- rhombohedral Be3HgTe3S in R3m: HSE06 hole effective mass (harmonic mean over directions) 0.301 m_0, Voigt–Reuss–Hill shear modulus 32.38 GPa, Hill-averaged Young's modulus 82.28 GPa, E_mix (ref. Be3HgTe4 and Be3HgS4, both P-43m) 54.54 meV atom⁻¹, ν (Hill average) 0.271, longitudinal wave speed cL in a polycrystal 4.218 km s⁻¹
- orthorhombic WTa2Ru5 in Fmm2: PBEsol bulk modulus 292 GPa
- tetragonal Sr2Zn7Al in P-4m2, neutral zinc monovacancy (V(Zn)) (site 4 of 5), 30 atoms per supercell: HISS density of states N(E) averaged over approximately EF ± 0.4 eV 0.399 states/eV per atom
- RuAgCu2, slab model of the (11-20) surface, ≈8 Å thick, Ag → Rh substitution at the outermost Ag sites: PBEsol work function Φ 4.64 eV
- tetragonal La4HfAs5 in I4: OFR2 density of states N(E) averaged over approximately EF ± 0.4 eV 0.257 states/eV per atom
- trigonal SnSi11 in P31m, neutral silicon monovacancy (V(Si)) (site 2 of 5), 36 atoms per supercell: HSE06 calculated widest DOS gap near the Fermi level EF 0.250 eV, calculated occupied-unoccupied gap 0.000 eV
- tetragonal Cd6ZnS7 in I-4m2: optB88-vdW calculated widest DOS gap near the Fermi level EF 0.953 eV, calculated occupied-unoccupied gap 0.953 eV
- (001) monoclinic Zr2NiCu surface in P2_1/m, 11.9 Å slab: LDA (remark: doubtful: it includes the strain energy of another functional's geometry) surface energy per unit area 2.28 J m-2
- cubic ordered Hf0.5Zr0.5Al2 in F-43m, niobium dopant on a zirconium site (Nb(Zr)), 1 out of 4: HSE06 density of states N(E) averaged over approximately EF ± 0.4 eV 0.307 states/eV per atom
- (110) tetragonal ScZr2Zn3 surface in P4/mmm, 9.3 Å slab: r2SCAN+D3(BJ)+SOC work function Φ 4.02 eV
- triclinic CaMgP2TeSe5 in P1: HSE06+D3 theoretical density 3.955 g cm⁻³, mean NN distance 2.342 Å, a 6.629 Å, b 6.655 Å, unit cell dimension c 8.000 Å, average Se nearest-neighbor distance 2.192 Å
- tetragonal ScCoAl5 in P4/mmm, iron dopant on a cobalt site (Fe(Co)), 1 out of 4: HSE06 density of states N(E) averaged over approximately EF ± 0.4 eV 0.270 states/eV per atom
- monoclinic ordered Sn0.4Ge0.3Si0.3 in Cm, bismuth dopant on a germanium site (Bi(Ge)) (site 1 of 3), 1 out of 9: PBEsol density of states N(E) averaged over approximately EF ± 0.4 eV 0.206 states/eV per atom
- hexagonal Co3Si in P6_3/mmc, tungsten dopant on a cobalt site (W(Co)), 1 out of 18: PET-OMat-S (machine-learned potential) substitution energy E_sub 0.53 eV
- Cu2GeTe3 in Imm2, (010) surface, 18.8 Å film: HSE12s density of states N(E) averaged over approximately EF ± 0.2 eV 0.064 states/eV per atom
- SrAuBi2 in P4/nmm, (100) surface, 9.5 Å film: r²SCAN mean NN distance 3.008 Å, geometric slab thickness excluding atomic radii 7.719 Å, minimum distance between any two atoms 2.796 Å
- (110) cubic YScInAl surface in F-43m, 12.5 Å slab: HSE06 density of states N(E) averaged over approximately EF ± 0.2 eV 0.424 states/eV per atom
- CsClF6 in R-3, neutral Li interstitial, 24-atom cell: HSE06 maximum atomic displacement in the host lattice 1.331 Å
- rhombohedral Gd3InO6 in R-3, lead dopant on an indium site (Pb(In)) (site 2 of 2), 1 out of 4: PBEsol calculated widest DOS gap near the Fermi level EF 1.636 eV, calculated occupied-unoccupied gap 0.234 eV
- tetragonal CsRbCu2F6 in I422: r²SCAN Voigt–Reuss–Hill shear modulus 21.45 GPa, Hill-averaged Young's modulus 54.28 GPa, E_mix (ref. CsCuF3 and RbCuF3, both I4/mcm) 9.788 meV atom⁻¹, ν (Hill average) 0.265, longitudinal wave speed cL in a polycrystal 3.673 km s⁻¹, transverse acoustic velocity vT in polycrystalline form 2.076 km s⁻¹
- tetragonal Fr4OCl2 in I4/mmm, nitrogen dopant on an oxygen site (N(O)), 1 out of 5: HSE06 (remark: doubtful) calculated widest DOS gap near the Fermi level EF 1.308 eV, total spin magnetic moment of the cell 3 μ_B, largest atomic spin magnetic moment 1.112 μ_B
- trigonal ordered SnS0.8Se1.2 in P3m1, antimony dopant on a tin site (Sb(Sn)) (site 4 of 5), 1 out of 15: r2SCAN+D3(BJ) a 3.763 Å, unit cell dimension c 30.62 Å, ⟨d⟩ from the doped site to its 6 NNs 2.702 Å, relative change in mean atomic volume 0.302 %
- (11-20) rhombohedral Zr2AlC surface in R-3m, 9.9 Å slab: r²SCAN calculated VBM–CBM gap 0.00 eV
- triclinic ReSi5N8 in P1, closely spaced dopants: r2SCAN+rVV10 (remark: doubtful: the reference from which the result counts may be unsound) defect pairing energy (negative when pairing is favourable) -1.526 eV
- (110) monoclinic Rb2Te5 surface in C2/m, 13.5 Å slab: sX-LDA calculated Eg^dir 1.236 eV
- (110) orthorhombic PbSn2S2Se surface in Cmc2_1, 11.3 Å slab: HSE06 mean NN distance 2.639 Å, minimum distance between any two atoms 2.557 Å
- hexagonal Ti3Cu4Ge2 in P-62m: r2SCAN+rVV10 (remark: doubtful: it includes the strain energy of another functional's geometry) E_form -0.40 eV atom⁻¹
- HfAuIn in I4/mmm: PBEsol (remark: without LO-TO splitting) ω_max(Γ) 188 cm-1
- tetragonal NbPd14Zn in P4/mmm, cobalt dopant on a palladium site (Co(Pd)) (site 1 of 5), 1 out of 28: r²SCAN a 5.541 Å, unit cell dimension c 7.744 Å, ⟨d⟩ from the doped site to its 12 NNs 2.751 Å, relative change in mean atomic volume -0.553 %
- orthorhombic Mg2LaPt in Cmcm: rev-vdW-DF2 density of states N(E) averaged over approximately EF ± 0.2 eV 0.548 states/eV per atom
- (111) cubic Ti6Al2C surface in Fm-3m, 14.1 Å slab: LDA (remark: doubtful) work function Φ 4.45 eV
- tetragonal BaZrO3 in I4/mcm, carbon dopant on an oxygen site (C(O)) (6-fold site), doped with 16.7% carbon: LAK total spin magnetic moment of the cell 2 μ_B, largest atomic spin magnetic moment 0.755 μ_B